{"formula": "Ti₂CoP", "sg": "Amm2, orthorhombic", "xc": "SCAN+rVV10", "remark": "doubtful: it includes the strain energy of another functional's geometry", "formation energy from the elements [eV/atom]": -0.9}
{"formula": "ZrS (zirconium monosulfide)", "sg": "P4/nmm, tetragonal", "xc": "DFT-LDA", "formation energy from the elements [eV/atom]": -1.7}
{"formula": "Mg5Se2Te3", "sg": "R3m", "xc": "r2SCAN+rVV10", "remark": "doubtful: it includes the strain energy of another functional's geometry", "formation energy from the elements [eV/atom]": -1.2}
{"formula": "CsRbLi2BrCl3", "sg": "Cm", "xc": "PET-OMat-S (machine-learned potential)", "formation energy from the elements [eV/atom]": -2.0}
{"formula": "CaBe₂As₂", "sg": "P-3m1, trigonal", "xc": "PET-MAD-S 1.6 (machine-learned potential)", "formation energy from the elements [eV/atom]": -0.8}
{"formula": "Al5P4As", "sg": "Imm2", "xc": "DFT-LDA", "formation energy from the elements [eV/atom]": -0.6}
{"formula": "NaGeH₃ (germylsodium)", "sg": "R3m, rhombohedral", "xc": "GGA-PBEsol", "formation energy from the elements [eV/atom]": 0.0}
{"formula": "IrSnSe4", "sg": "C2/m", "xc": "rVV10", "formation energy from the elements [eV/atom]": -0.3}
{"formula": "InGa₂AlO₆", "sg": "P1, triclinic", "xc": "MACE-MPA-0 (machine-learned potential)", "formation energy from the elements [eV/atom]": -2.2}
{"formula": "Sc₂Zn", "sg": "Cmcm, orthorhombic", "xc": "HSE", "formation energy from the elements [eV/atom]": -0.3}
{"formula": "KIF₆ (potassium hexafluoroiodate)", "sg": "R-3, rhombohedral", "xc": "r2SCAN+D4", "formation energy from the elements [eV/atom]": -2.1}
{"formula": "HfRhSi₂", "sg": "Pmn2₁, orthorhombic", "xc": "TM", "formation energy from the elements [eV/atom]": -0.9}